Simulation summary

formula  space group  case  theory  remark  result
Cs₃RbC₄O₄  Amm2  -  DFT-r2SCAN  -  electron effective mass m* 0.57 m₀
ScSbSe₂Te  -  neutral Se vacancy defect (next to 2 Sb and 1 Sc) in a sheet, periodic cell with 30 atoms  DFT-r2SCAN  doubtful  electron affinity χ 4.18 eV
WMoGeSi₃  P4/mmm  neutral Si vacancy defect (next to 1 Ge, 4 Mo, 4 Si and 1 W), periodic cell with 48 atoms  PBEsol+DMFT  -  largest lasting magnetic moment of any d shell in the paramagnetic regime 0.060 Bohr magnetons; maximum equal-time d-shell moment 1.717 Bohr magnetons
TiCl₂  Fmm2  Nb-on-Ti substitution, site fraction 1/12  r²SCAN+D3(BJ)  -  computed width of the largest electronic gap close to E_F 0.842 eV; computed highest occupied to lowest unoccupied eigenvalue gap 0.000 eV
IrRhZnGa  F-43m  (1 1 0) facet, 8.5 Å thick film  v2-sregTM  -  computed E_g 0.00 eV
PdNi₂Se₂  C2/m  neutral Ni vacancy defect, 40-atom supercell, elemental reference states  PET-OMat-S (machine-learned potential)  -  E_form 0.49 eV
BaMgBiF  P4/nmm  (1 0 0) facet, 13.9 Å thick film  r²SCAN+D3(BJ)-ATM  -  ionization potential (IP) 3.34 eV
In₄Ga₃As₇  P1  neutral Ga vacancy defect (site 3 of 3), periodic cell with 28 atoms  DFT-PBEsol  -  computed highest occupied to lowest unoccupied eigenvalue gap 0.000 eV